Simulation summary

[optB88-vdW on rev-vdW-DF2 geometries] Au(111) (clean surface), ordered monolayer of the thiol C6H5F9S (R-SH → RS* + ½ H2, R = 1H,1H,2H,2H-perfluorohexyl), molecular coverage 3.43 nm⁻², 1 per periodic cell (remark: not checked against measurements; without the metal adatoms that real thiolates bind; without the herringbone reconstruction): per-molecule reaction energy ΔEr (from the uncoated surface and gaseous reactant, ΔEr < 0 favorable) = -1.25 eV
[rev-vdW-DF2] Cp adsorbed on Al-terminated D023-ZrAl3(110) (remark: this method missed its lab check): formation energy ΔEf with respect to gaseous CH4 and H2 = 4.88 eV
[r²SCAN] cubic Y2O3, Si_Y–N_O complex, charge +1, C1 symmetry, local vibrational mode: the 3rd highest of 5, shared by the defect's Si and N: kinetic energy distribution (KED) fraction for the Si atom in the defect = 0.38, fractional contribution to the mode's kinetic energy from the larger contributor of 2 oxygen atoms 1.69 Å from the defect's silicon = 0.31, kinetic energy distribution (KED) fraction for the N atom in the defect = 0.13, fractional contribution to the mode's kinetic energy from the smaller contributor of 2 oxygen atoms 1.69 Å from the defect's silicon = 0.12, angle of the mode eigenvector to a ⟨100⟩ axis at the defect's silicon atom = 22 deg
[harmonic transition-state theory on rev-vdW-DF2] reaction Ni(CH2CHCH2)(Cp)* → Ni(CH2CHCH2)* + (Cp)* on Ni-terminated δ-Ni2Si(100) (axes b < a < c) precovered with 1.9 CH2CHCH2 per nm², cell cross-section 1.05 nm^2 (remark: this method missed its lab check on clean surfaces' barriers; the layer rearranges into a higher form than its reference, and a lower one may exist; an adsorbate's ring lies on the surface, and has nearly left its metal; may be too fast, as any rise to the separated fragments isn't counted): log₁₀ of the forward rate constant kf (s⁻¹) at 200 °C = 11.1, log₁₀ of the forward rate constant kf (s⁻¹) at 300 °C = 11.4, log₁₀ of the forward rate constant kf (s⁻¹) at 400 °C = 11.7
[r2SCAN on r2SCAN+rVV10 geometries] isolated slab with 6 metal-atom layers built from bulk ferroelectric Pca21 ZrO2 in the (111) orientation, polar axis c, with 1 × (OH⁻ added on the positive face and H⁺ added on the negative face), doped with 1 Al for Zr and 1 interstitial H per 46 Å² cell, dopants in the outermost cation layer at the polarization's positive face (remark: the same calculation in r2SCAN+rVV10 missed its lab check): energy of segregation from the centre of the film (negative if exothermic) = -1.201 eV per Al
[HSE06-D3(BJ)//r2SCAN+rVV10] AlN(000-1) covered with H, reaction AlCH3(g) → AlCH3* (adsorption of a growth species), H on 75% of the outermost-layer atoms, 1.00 nm² cell (remark: its k-points omit Γ, so the gap may be too wide): calculated HOMO–LUMO gap of the slab, surface states included, before adsorption = 4.04 eV, energy of the highest occupied slab level before adsorption, vacuum-referenced = -4.78 eV, lowest unoccupied state of the slab without the adsorbate, relative to E_vac = -0.74 eV
[transition-state theory on HSE06-D3(BJ)//r2SCAN+rVV10 with a CCSD(T) cluster correction] (0001) face of β-Si3N4 bearing 6.0 OH and 6.0 NH per 100 Å², reaction O-H* + AlMe3 → O-AlMe2* + CH4 (first ligand exchange), slab area 1.50 nm² per cell (remark: r2SCAN+rVV10 missed its lab check on barriers): log10 of the barrier-crossing rate in s⁻¹ per vacant site from the gas phase at 200 °C and 1 Torr = 4.5, log10 of the barrier-crossing rate in s⁻¹ per vacant site from the gas phase at 300 °C and 1 Torr = 3.8, log10 of the barrier-crossing rate in s⁻¹ per vacant site from the gas phase at 400 °C and 1 Torr = 3.2, log_10 k(100 °C) for barrier crossing by the adsorbed reactant (k in s⁻¹) = 3.0, log_10 k(200 °C) for barrier crossing by the adsorbed reactant (k in s⁻¹) = 5.0, log_10 k(300 °C) for barrier crossing by the adsorbed reactant (k in s⁻¹) = 6.4
[HSE06] an O vacancy near the interface of SiO2 on Si(001), 3.1 Å into the amorphous SiO2 from interface 2, at a site bonded to 2 Si (remark: one site in one model; the carrier is trapped on other atoms nearby; its rebonding leaves an atom further out short of a bond; the defect moves or rebonds away from this site; this method missed its lab check): isotropic 29Si hyperfine parameter at the most spin-polarized atom in charge state +1 = -251.4 MHz
[PBEsol on r2SCAN geometries] excess Rh atom in non-crystalline Zr2Al2O7, +1 charge state, average over supercells (remark: not checked against measurements; a learned potential made the glass; an electronic state is unsure; a lower path may be missing): energy barrier to migrate 10 Å from the most stable site = 2.63 eV
[HSE06-D3(BJ)//r2SCAN+rVV10 with a CCSD(T) cluster correction] hydroxylated (101) surface of α-cristobalite SiO2, 4.9 OH nm⁻², all single silanols, reaction O-VCl3* + NH3 → O-VCl2(NH2)* + HCl (co-reactant's ligand exchange; following O-H* + VCl4 → O-VCl3* + HCl; the grafted V is bonded to one O and one OH of the surface), periodic surface cell, 1.63 nm² (remark: r2SCAN+rVV10 missed its lab check on barriers; a lower path may exist): barrier height referenced to the adsorbed state = 1.87 eV, transition-state energy relative to the separated reactants = 0.54 eV, reverse barrier from the adsorbed products = 0.27 eV, overall reaction barrier, maximum energy rise from any state to a subsequent state, including product desorption = 1.87 eV
[r²SCAN] amorphous In-Ga-Zn-O (In:Ga:Zn = 1:3:2), O atom (bonded to 2 Ga and 2 Zn; 3.80 Å from the defect) at an O vacancy with one H 2.5 Å away (charge -1; as H on metal; the missing O was bonded to 2 In, 1 Ga and 1 Zn; the metals nearest to the vacant site are In at 1.8 Å, In at 1.9 Å, Ga at 2.3 Å, Zn at 2.5 Å and Zn at 3.7 Å) (remark: such values missed their lab check; a learned potential made the glass; metals trap two of the electrons, and in HSE06 such forms are almost never as stable as charge +1; the sign means little, as η is near 1): nuclear quadrupole coupling constant C_Q of ¹⁷O = -2.84 MHz, EFG asymmetry parameter η = 0.91
[HSE06 on r2SCAN geometries] amorphous InZnO_x (In/Zn = 1/2), O atom (bonded to 1 In and 3 Zn; 3.27 Å from the defect) at an O vacancy (charge +2; the missing O was bonded to 2 In and 2 Zn; nearest metals In at 2.4 Å, Zn at 2.5 Å, Zn at 2.7 Å, In at 2.8 Å and Zn at 2.9 Å) (remark: such values missed their lab check; a learned potential made the glass; includes a lasting rearrangement of the glass): nuclear quadrupole coupling constant C_Q of ¹⁷O = 2.47 MHz
[HSE06] wurtzite GaN, Va_Ga–Ge_Ga complex, μ_tot(q = -1) = 1 μB, μ_tot(q = -2) = 0 μB: (-1/-2) defect level above the top of the valence band = 1.89 eV, (-1/-2) defect level below the bottom of the conduction band = 1.32 eV
[r2SCAN-D4/SMD//B3LYP-D4] aqueous cleavage of the Si-H bond of SiH(CH3)2-H (a cluster model of hydrogen-rich SiC or SiCO) by F⁻, explicit solvation by 3 further H2O, 1 mol dm⁻³ etchant, by an associative mechanism (remark: this method missed its lab check; in ωB97M-V/SMD it lies below a neighboring minimum, so is no barrier from that side): G_rel(TS2) at 25 °C (Si–H bond rupture, isolated reactants = 0) = 85.2 kJ mol⁻¹
[HSE06] polar orthorhombic HfO2 in Pca2_1, Sr_Hf–Sc_Hf complex, energetically preferred configuration in each charge state (remark: the pair may not be bound; not checked against measurements): min eig(Pij), elastic dipole tensor, q = -3, EF − E_VBM = 0 (positive for expansion) = 15.2 eV, intermediate principal double-force moment of the defect (elastic dipole, positive = expansive), charge -3, Fermi level at the top of the valence band = 24.7 eV, maximum principal elastic dipole, charge -3, EF − E_VBM = 0 (positive for expansion) = 30.7 eV
[HSE06 on r2SCAN geometries] C in Fd-3m, interstitial B at the Lomer edge dislocation, Burgers vector 1/2⟨110⟩, line along ⟨110⟩, glide plane (001), core structure: 5/7 ring, one defect per 10.1 Å of line (remark: not checked against measurements; the crystal between the cell's cores is strongly sheared): most stable charge state at the dislocation core with the Fermi level at mid-gap = -1 e, ground-state charge of the defect in bulk material away from the dislocation, EF at the middle of the band gap = -1 e, charge transition level ε(+1/0) at the dislocation core, relative to the bulk VBM = 0.35 eV, charge transition level ε(0/-1) at the dislocation core, relative to the bulk VBM = 1.79 eV, charge transition level ε(-1/-2) at the dislocation core, relative to the bulk VBM = 3.81 eV, charge transition level ε(+1/0) in the bulk, relative to the VBM = 1.15 eV
[HSE06] Ge4Se3S in P-1, Rh_Ge center, ordered alloy, Wyckoff position 2i with 1 S and 2 Se neighbors at an average distance of 2.53 Å: Rh–Ge nearest-neighbour bond length for charge -2 = 2.44 angstrom, Δr(Rh) from the lattice site, q = -2 = 0.94 angstrom, Rh–Ge nearest-neighbour bond length for charge -3 = 2.39 angstrom, Δr(Rh) from the lattice site, q = -3 = 0.95 angstrom
[ωB97X-D3(BJ)] product complex of the gas-phase ligand exchange Rh(acac)(cod) + Al(CH3)2Cl → Rh(cod)Cl + Al(acac)(CH3)2, singlet; acac: acetylacetonate, cod: 1,5-cyclooctadiene: d(Rh–O) for the bond broken by the reaction = 3.35 angstrom, MBO of the Rh–O bond that breaks in the reaction = 0.00, d(Al–Cl) for the bond broken by the reaction = 2.43 angstrom, MBO of the Al–Cl bond that breaks in the reaction = 0.45, separation of the rhodium and chlorine atoms between which the reaction forms a bond = 2.35 angstrom, Rh-Cl Mayer bond order (bond formed by the reaction) = 0.65
[r²SCAN] extra Ni atom in densified amorphous SiO2, 0 charge state, average over supercells (remark: not checked against measurements; the glass is a bond-switching model; an electronic state is unsure): energy barrier to migrate 10 Å from the most stable site = 1.84 eV
[HISS] alpha-Al2O3 in R-3c, Bi on Al's site, net spin 1 μB at charge +1 and 0 μB at charge 0 (remark: such values missed their lab check): FWHM at 0 K of the luminescence from electron capture by a centre of charge +1 = 0.69 eV, PL band width W(0 K) for hole capture by the 0 state = 0.63 eV
[HSE06] cubic InP in F-43m, La_i center, lowest-energy state along the hop path (remark: a rival form or path lies close; the same calculation in r2SCAN missed its lab check): diagonal component of the isotropic elastic dipole tensor, P11 = P22 = P33 (charge state +3, EF at VBM, positive for lattice expansion) = 21.0 eV
[transition-state theory on r2SCAN+rVV10] adsorbed Au monomer at a type-B step (triangular microfacet) on Os(0001) (remark: this method missed its lab check on barriers): adatom jump rate per path on the terrace at 25 °C = 3.2e+09 s⁻¹, adatom jump rate per path on the terrace at 100 °C = 1e+10 s⁻¹, adatom jump rate per path on the terrace at 250 °C = 4e+10 s⁻¹
[TASK] O_N at an interfacial N dangling bond with Si2Ga back-bonds in Si3N4 on the polar faces of Al0.25Ga0.75N, 1.4 Å inside a-Si3N4, from interface 1, the metal face (0001) of Al0.25Ga0.75N against Si3N4 (remark: one site in one model; a metastable level in HSE06; its depth differs with its charge; the same calculation in HSE06 missed its lab check): (-1/-2) charge transition level above the VBM of Al0.25Ga0.75N = 3.30 eV
[r²SCAN] TiC (titanium carbide) in Fm-3m, bound He–vacancy pair, with the vacancy on the Ti site, (remark: not checked against measurements; the lone vacancy reconstructs, with host C displaced off the lattice sites): log₁₀ cv for 50% He trapping at 100 °C (cv in vacancies per host atom) = -43.8, log₁₀ cv for 50% He trapping at 400 °C (cv in vacancies per host atom) = -24.1, log₁₀ cv for 50% He trapping at 800 °C (cv in vacancies per host atom) = -15.0